Simulation summary

[DD-PBE0 on HSE06 geometries] beta-Si3N4 [P63/m], C on N's site next to interstitial O, charge +2, spin 1/2, on the N site with 3 Si at a mean 1.73 Å, about C1 symmetry, nucleus: Si with 4 N at 1.71 to 1.94 Å, 2.79 Å from the atom with the most spin (remark: the isotropic part lacks core polarization): isotropic ²⁹Si hyperfine coupling a = -56.9 MHz, axial ²⁹Si hyperfine coupling b (A∥ = a + 2b) = -4.58 MHz
[r²SCAN-D4//ωB97X-D3(BJ)] the gas-phase dissociation TiCl3(NHMe) → TiCl2(NHMe) + Cl (remark: not checked against measurements): bond dissociation energy at 0 K = 4.35 eV
[rev-vdW-DF2//r²SCAN+rVV10] amorphous Ta₂O₅ with 4.7 OH/nm², reaction [C6H6N]* + MoCl5 → Cl* + [C6H6N]MoCl4 at a full inhibitor layer of aniline (bound by aniline + OH* → C6H6N* + H2O; 3.9 per nm²), less one molecule per cell,, 1.27 nm² periodic slab model (remark: not checked against measurements; an unconfirmed saddle; one patch of a glass that a learned potential made; the adsorbed precursor is ionized, so this holds only at about one per cell; the slab has a lower form): activation barrier (from the adsorbed state) = 0.72 eV
[PBEsol ΔSCF on r²SCAN+rVV10 geometries] clean (100) surface of silicon with p(2×2) ordering of buckled dimers, Si atom (bonded to 3 Cl and Si, and to Si of the surface) of intact adsorbed Si2Cl6, surface coverage 0.85 nm⁻² (remark: its lab check passed, but had no case like this; at best metastable, as a reacted form is lower): core-level Si 2p3/2 binding energy (from the vacuum level of the adsorbate-free surface, calibrated to one measured line) = 106.64 eV, core-level Si 2p3/2 binding-energy shift (relative to the substrate's own line) = 2.30 eV
[RPBE] atomic I adsorbed on bare Cu(111), coverage 1.14 per nm²: shortest bond from adsorbate I to surface Cu = 2.73 Å
[PBE0-D3(BJ)//ωB97X-D3(BJ)] gas-phase dissociative ionization e⁻ + BHMeCl → BHCl⁺ + CH3 + 2 e⁻ (remark: not checked against measurements): thermochemical threshold energy at 0 K = 12.12 eV
[optB88-vdW//rev-vdW-DF2] N-transfer step from adsorbed CH₂N to the Ru(101̄1) surface, CH₂N* → CH₂* + N* (remark: the same calculation in rev-vdW-DF2 missed its lab check): activation barrier from the adsorbed reactant = 1.25 eV
[r²SCAN on r²SCAN+rVV10 geometries] fluorosilicate glass (SiOF) with 7 atomic percent fluorine (model composition Si₃₆F₈O₆₈), reaction Si-F + H2O → Si-OH + HF of one molecule with one Si-F bond, single site chosen for low TS energy, bond length: 1.59 Å, attacked Si coordination: 1 F + 3 O, leaving F coordination: 1 Si (remark: barely checked against measurements; the glass is a bond-switching model; probably about 0.2 eV too low, to judge by coupled cluster on molecules): transition-state energy (relative to the free gas and the empty glass) = 0.86 eV, activation barrier (from the molecule's lowest state beside the bond) = 1.12 eV
[r²SCAN+rVV10] superlattice of alternating (110) layers of perovskite SrTiO₃ and BaZrO₃, 3 and 1 cation planes in turn, stress-free, space group Pmc21, pseudocubic axes a ≤ b (remark: not checked against measurements): lattice constant a = 3.961 Å, lattice constant b = 3.961 Å, lattice constant c = 4.039 Å, volume per formula unit = 63.37 Å³, mean bond angle at the anions that join octahedra = 171.1 degrees, largest deviation of a cell angle from 90° = 0.1 degrees
[rev-vdW-DF2//r²SCAN+rVV10] silanol-terminated SiO₂(101) in the α-cristobalite structure, α_OH = 4.9 OH/nm² (single silanols only), reaction O-H* + Hf(NEtMe)4 → O-Hf(NEtMe)3* + HNEtMe (first ligand exchange), 1.63 nm² simulation cell (remark: not checked against measurements; other bonds change too): reaction energy (from the separated reactants to the separated products) = -2.38 eV, reaction energy (from the separated reactants to the adsorbed products, before desorption) = -2.73 eV, desorption energy of the gaseous product = 0.35 eV
[r²SCAN+rVV10] antipolar o-ZrO₂ (Pbca) with 6.25% of cation sites occupied by Y and 6.25% by Ta, epitaxially strained to the (001) plane of the polar phase at -2% biaxial strain, in its own lowest-energy orientation, single Zr₂₈Y₂Ta₂O₆₄ SQS (remark: not checked against measurements): theoretical band gap (counting any defect levels) = 4.1 eV
[HSE06 on r²SCAN geometries] amorphous InGaZnO₄, Zn atom (neighbours O at 1.89, 1.99, 2.01 and 2.02 Å; nearest metal Zn at 2.86 Å; 6.54 Å from the defect) at an O vacancy holding one H (charge 0; as H on metal; the missing O was bonded to 2 In and 1 Ga; nearest metals Ga at 2.1 Å, Ga at 2.3 Å, In at 2.5 Å, In at 2.7 Å and In at 3.4 Å) (remark: not checked against measurements; a learned potential made the glass; it may ionize in a larger cell; the isotropic part lacks core polarization; this form is never the stable one in HSE06): isotropic ⁶⁷Zn hyperfine coupling = 30.1 MHz, principal ⁶⁷Zn hyperfine value (smallest in size) = 29.2 MHz, principal ⁶⁷Zn hyperfine value (middle in size) = 29.4 MHz, principal ⁶⁷Zn hyperfine value (largest in size) = 31.7 MHz